First-principles data

Hf5ZrRu6 (Cmmm), neutral Ru-on-Hf antisite (site 2 of 3), 36-atom cell / HISS (remark: doubtful: the run may have ended in a false, metastable or unconverged electronic or spin state) / density of states N(E) averaged over approximately EF ± 0.4 eV: 0.201 states/eV per atom
intermetallic W2Ir9Pd (P4/mmm), copper at the palladium position, sublattice concentration 1/4 / BEEF-vdW / density of states N(E) averaged over approximately EF ± 0.4 eV: 0.702 states/eV per atom
intermetallic Sc3Pd2Zn7 (C2/m), neutral antisite scandium on the zinc sublattice (site 2 of 3), 36-atom simulation cell / DFT-r2SCAN / density of states N(E) averaged over approximately EF ± 0.4 eV: 0.678 states/eV per atom
yttrium iridium silicide YIrSi (Pnma), hafnium at the yttrium position, 25% Hf substitution / DFT-HSE06 / density of states N(E) averaged over approximately EF ± 0.4 eV: 0.264 states/eV per atom
hafnium titanium molybdenum nitride Hf2TiMo3N6 (P1), neutral missing nitrogen atom (site 1 of 2), 36-atom simulation cell / SOGGA11 / density of states N(E) averaged over approximately EF ± 0.4 eV: 0.359 states/eV per atom
Fe3GaAl2 (P4/mmm) / DFT-PBEsol / density of states N(E) averaged over approximately EF ± 0.4 eV: 1.116 states/eV per atom / maximum site-projected spin moment: 0.786 μB
A15 Nb3Ge (Pm-3n), Zn substituting for Ge, 1 in 8 / vdW-DF3-opt1 / density of states N(E) averaged over approximately EF ± 0.4 eV: 1.129 states/eV per atom
Pt5SiBi (P4/mmm), neutral antisite platinum on the bismuth sublattice, 28-atom simulation cell / optB86b-vdW (remark: doubtful: the average over energy may be far from the value at the Fermi level itself, and can even change the other way) / density of states N(E) averaged over approximately EF ± 0.4 eV: 0.498 states/eV per atom
Hf4AuGaN2 (P-6m2), Fe substituting for Ga, 1 in 4 / DFT-r2SCAN / density of states N(E) averaged over approximately EF ± 0.4 eV: 0.377 states/eV per atom / degree of spin polarisation around EF: 1.53 % / total spin moment per cell: 2.926 μB / maximum site-projected spin moment: 3.046 μB
lanthanum gold arsenide LaAuAs (P6_3/mmc), tin at the arsenic position, sublattice concentration 1/8 / DFT (LDA) / density of states N(E) averaged over approximately EF ± 0.4 eV: 0.667 states/eV per atom
Sn2TiTe5Se (Cm) / DFT-HSE06 / density of states N(E) averaged over approximately EF ± 0.4 eV: 0.506 states/eV per atom
Ta2WSe2Te4 (P3m1), neutral missing tantalum atom (site 2 of 2), 36-atom simulation cell / rVV10 (remark: doubtful: the cells may differ in a second way, such as a distortion that only some of them made, so their differences needn't come from the stated change) / density of states N(E) averaged over approximately EF ± 0.4 eV: 0.483 states/eV per atom
zirconium titanium chromium nitride Zr2Ti4CrN7 (I4/mmm), manganese at the titanium position (site 1 of 2), 12.5% Mn substitution / DFT-r2SCAN (remark: not the ground state) / density of states N(E) averaged over approximately EF ± 0.4 eV: 0.376 states/eV per atom / degree of spin polarisation around EF: -1.39 % / total spin moment per cell: 8.735 μB / maximum site-projected spin moment: 3.787 μB
Zr4S2Se5Te (P3m1), As substituting for S (site 1 of 2), 1 in 6 / DFT-PBEsol / density of states N(E) averaged over approximately EF ± 0.4 eV: 0.250 states/eV per atom
Pt2AuPd5 (I4/mmm) / DFT-PBEsol / density of states N(E) averaged over approximately EF ± 0.4 eV: 1.467 states/eV per atom
intermetallic Pt2NiCu9 (P-3m1), gallium at the platinum position, sublattice concentration 1/6 / DFT-r2SCAN / density of states N(E) averaged over approximately EF ± 0.4 eV: 0.396 states/eV per atom